Simulation summary

| Crystal | Symmetry | Functional | Mean density of states in a window of roughly ±0.4 eV centred on E_F [states/eV per atom] |
|---|---|---|---|
| niobium(IV) oxide | C2/m, #12 | LAK | 0.282 |